Task: estimate the r2SCAN result for Au₇Cu₃ (C2/m).
Answer: volume 15.8 Å³/atom

Q: What does r2SCAN give for Al₂Ca₃O₆ (R3̄)?
A: The Debye mean of the sound speeds is 4.80 km/s, the highest sound speed in any direction is 8.26 km/s, the lowest sound speed in any direction is 4.06 km/s, the acoustic impedance of a polycrystal is 23.7 MRayl and the least lattice thermal conductivity at 300 K by Cahill's model is 1.26 W/(m K).

Q: What does r2SCAN give for RuMg₈ (C2/m)?
A: The volume is 19.9 Å³/atom.

Q: What does r2SCAN give for Mo₂SmKO₈ (I4̄)?
A: The density is 5.02 g/cm³ and the energy above competing phases is 16 meV/atom.

Q: What does r2SCAN+rVV10 give for Sc₃SbO (Pm3̄m)?
A: The formation energy is -1.64 eV/atom.

Task: estimate the r2SCAN+U result for Ti₄O₅ (I4/m).
Answer: volume 10.6 Å³/atom

Task: estimate the HSE06 result for stannite HgCu₂SiTe₄.
Answer: calculated least direct gap 0.88 eV

Task: estimate the HSE06 result for Bi₂Mg₂Sr (P3̄m1) (temperature: 300).
Answer: lattice thermal conductivity along c at 300 K by the Boltzmann equation in HSE06 4.53 W/(m K)

Task: estimate the r2SCAN+rVV10 result for chalcopyrite BeGeAs₂.
Answer: magnetic moment 0.00 μB/atom

Q: What does PBEsol give for ZnIn5S8 (F-43m)?
A: The bulk modulus is 68 GPa.

Task: estimate the r2SCAN+rVV10 result for AlGaCu₂Se₄ (I4̄).
Answer: density 5.22 g/cm³, energy above competing phases 1 meV/atom and cohesive energy 3.88 eV/atom

Task: estimate the HSE06 result for HfCa₆O₈ (Fm3̄m).
Answer: lattice thermal conductivity along a at 600 K by the Boltzmann equation in HSE06 3.43 W/(m K), lattice thermal conductivity along b at 600 K by the Boltzmann equation in HSE06 3.43 W/(m K), lattice thermal conductivity along c at 600 K by the Boltzmann equation in HSE06 3.43 W/(m K), free path beyond which half of the heat is carried at 600 K by the Boltzmann equation in HSE06 21.2 nm, mean lattice thermal conductivity with one isotope of each element at 600 K by the Boltzmann equation in HSE06 3.44 W/(m K) and share of the heat-carrying phonons' scattering that is by four-phonon collisions at 600 K by the Boltzmann equation in HSE06 8.2 %

Task: estimate the r2SCAN result for Er₃O₄Cl (Cmcm) (remark: 4f moments left out).
Answer: magnetic moment 0.00 μB/atom

Task: estimate the Boltzmann equation in r2SCAN, with K's mass set to 23 result for Ta₃KO₈ (P2₁/c) (temperature: 300, mass of: K, mass: 23.0).
Answer: mean lattice thermal conductivity at 300 K by the Boltzmann equation in r2SCAN, with one element's mass changed 2.10 W/(m K), lattice thermal conductivity in its best direction at 300 K by the Boltzmann equation in r2SCAN, with one element's mass changed 3.28 W/(m K), lattice thermal conductivity in its worst direction at 300 K by the Boltzmann equation in r2SCAN, with one element's mass changed 1.33 W/(m K), ratio of the best direction's lattice thermal conductivity to the worst's at 300 K by the Boltzmann equation in r2SCAN, with one element's mass changed 2.46, mean lattice thermal conductivity with one isotope of each element at 300 K by the Boltzmann equation in r2SCAN, with one element's mass changed 2.10 W/(m K) and mean width of the phonons, as a share of their frequency, at 300 K by the Boltzmann equation in r2SCAN, with one element's mass changed 2.41 %

Q: What does r2SCAN give for InTa₂Ti₂ (I4/mmm)?
A: The ratio of the second-greatest to the greatest of the three principal plasma energies is 1, the share of sunlight that a flat surface absorbs is 42 %, the transmittance of daylight through a film 200 nm thick is 0.00 %, the plasmonic quality −ε1/ε2 at 555 nm is 0.10, the reflectance at 555 nm is 51 % and the contrast of the reflectance between polarisations at 555 nm is 4 points.

Q: What does Boltzmann equation in r2SCAN, with Ca's mass set to 87.6 give for dolomite (CaMgC₂O₆) (temperature: 300, mass of: Ca, mass: 87.6)?
A: The share of the lattice thermal conductivity that is tunnelling between modes at 300 K by the Boltzmann equation in r2SCAN, with one element's mass changed is 5.37 %, the share of the heat-carrying phonons' scattering that is by four-phonon collisions at 300 K by the Boltzmann equation in r2SCAN, with one element's mass changed is 11.1 %, the free path beyond which half of the heat is carried at 300 K by the Boltzmann equation in r2SCAN, with one element's mass changed is 22.4 nm, the lattice thermal conductivity along a at 300 K by the Boltzmann equation in r2SCAN, with one element's mass changed is 6.07 W/(m K), the lattice thermal conductivity along b at 300 K by the Boltzmann equation in r2SCAN, with one element's mass changed is 6.07 W/(m K) and the lattice thermal conductivity along c at 300 K by the Boltzmann equation in r2SCAN, with one element's mass changed is 5.01 W/(m K).